DFT results

crystal & symmetry & system & theory & result \\
\hline
Sr3Cu4Al2 & C2/m & K substituting for Sr (15-fold site), 1 in 9 & DFT-r2SCAN & density of states within about 0.4 eV of the Fermi level 0.476 states/eV per atom \\
intermetallic Nb$_2$VPt & P4$_2$/mmc & - & DFT-r2SCAN & density of states within about 0.4 eV of the Fermi level 0.909 states/eV per atom; spin polarisation near the Fermi level 11.27 %; largest spin moment on one atom 0.836 μB \\
Si$_7$C$_5$ & Pm & neutral point defect Li$_{\mathrm{i}}$, periodic cell with 24 atoms & TM & density of states within about 0.4 eV of the Fermi level 0.144 states/eV per atom \\
Ru3CoAl4 & P4/mmm & Fe substituting for Co, 1 in 4 & DFT-HSE06 & density of states within about 0.4 eV of the Fermi level 0.510 states/eV per atom \\
Ti7RhAl4C4 & Aem2 & far pair & DFT-r2SCAN & density of states within about 0.4 eV of the Fermi level 0.548 states/eV per atom; interaction energy of the pair (negative for attraction) 0.202 eV \\
AuKRbBr$_4$ & Pmmm & - & DFT-r2SCAN & density of states within about 0.4 eV of the Fermi level 0.313 states/eV per atom; shear modulus (Hill average) 6.89 GPa; Young's modulus (Hill average) 17.43 GPa; energy of mixing from K2AuBr4 and Rb2AuBr4 in the P4/mmm structure 0.615 meV/atom; Poisson's ratio (Hill average) 0.264; longitudinal speed of sound in a polycrystal 2.257 km/s \\
AlZnCoRh & F-43m & neutral point defect Va$_{\mathrm{Al}}$, periodic cell with 32 atoms & DFT-HSE06 & density of states within about 0.4 eV of the Fermi level 0.354 states/eV per atom; spin polarisation near the Fermi level -21.82 %; net spin moment of the cell 10.65 μB; largest spin moment on one atom 1.948 μB \\
tetragonal VPbO$_3$ & - & point defect N$_{\mathrm{O}}$ (1-fold site), with 16.7% nitrogen & DFT-PBEsol & density of states within about 0.4 eV of the Fermi level 0.414 states/eV per atom; spin polarisation near the Fermi level 35.46 %; net spin moment of the cell 0.512 μB; largest spin moment on one atom 0.480 μB \\
RhPtNi2Ge2 & P4mm & - & MS2 & density of states within about 0.4 eV of the Fermi level 0.499 states/eV per atom \\
YCa$_4$Se$_5$ & I4/m & - & DFT-HSE06 & density of states within about 0.4 eV of the Fermi level 0.220 states/eV per atom \\
MgCu5 & F-43m & Pb substituting for Mg, 1 in 4 & BLYP & density of states within about 0.4 eV of the Fermi level 0.325 states/eV per atom \\
ordered Sc$_2$Sn$_{0.5}$Ge$_{0.5}$Se & P2/m & - & r²SCAN-L & density of states within about 0.4 eV of the Fermi level 0.321 states/eV per atom \\
AgAu$_2$Y$_3$ & P4/mmm & neutral point defect Va$_{\mathrm{Y}}$ (14-fold site), periodic cell with 24 atoms & DFT-r2SCAN & density of states within about 0.4 eV of the Fermi level 0.682 states/eV per atom \\
In$_4$NiPd & Fmmm & - & DFT-r2SCAN & density of states within about 0.4 eV of the Fermi level 0.437 states/eV per atom \\
D019 InTi$_3$ & - & - & r²SCAN+SOC & density of states within about 0.4 eV of the Fermi level 1.129 states/eV per atom \\
GaPdCoTi & I-4m2 & point defect Ge$_{\mathrm{Ga}}$, 1 out of 8 & BEEF-vdW & density of states within about 0.4 eV of the Fermi level 0.716 states/eV per atom \\
Ni$_2$PdSc & P4/mmm & point defect Au$_{\mathrm{Pd}}$, 1 out of 8 & DFT-r2SCAN & density of states within about 0.4 eV of the Fermi level 0.617 states/eV per atom; largest spin moment on one atom 0.328 μB \\
ordered Hf$_{0.25}$Ti$_{1.75}$N & Imm2 & neutral point defect Va$_{\mathrm{N}}$ (site 2 of 3), periodic cell with 36 atoms & DFT-HSE06 & density of states within about 0.4 eV of the Fermi level 0.390 states/eV per atom \\
PtNi$_3$Ta$_8$ & P422 & - & DFT-PBEsol & density of states within about 0.4 eV of the Fermi level 0.863 states/eV per atom; shear modulus (Hill average) 96.57 GPa; Young's modulus (Hill average) 255.3 GPa; highest zone-centre vibration of the computed cell 347.1 cm⁻¹; energy of mixing from Ta2Ni and Ta2Pt in the I4/mcm structure -4.576 meV/atom; Poisson's ratio (Hill average) 0.322 \\
A15 PtTi$_3$ & - & point defect Ni$_{\mathrm{Pt}}$, 1 out of 8 & DFT-PBEsol & density of states within about 0.4 eV of the Fermi level 1.224 states/eV per atom \\
Ir$_2$TiWO$_8$ & Cmm2 & - & LAK & density of states within about 0.4 eV of the Fermi level 0.042 states/eV per atom \\
Sn$_2$Ag & I4/mmm & point defect Ga$_{\mathrm{Sn}}$, 1 out of 18 & DFT-r2SCAN & density of states within about 0.4 eV of the Fermi level 0.369 states/eV per atom \\
Ga$_3$Rh$_4$Sc & Pmmm & neutral point defect Rh$_{\mathrm{Ga}}$ (next to 4 Ga, 8 Rh and 2 Sc), periodic cell with 32 atoms & DFT-PBEsol & density of states within about 0.4 eV of the Fermi level 0.402 states/eV per atom \\
ZrSc$_6$Se$_8$ & I4/mmm & - & DFT-HSE06 & density of states within about 0.4 eV of the Fermi level 0.457 states/eV per atom \\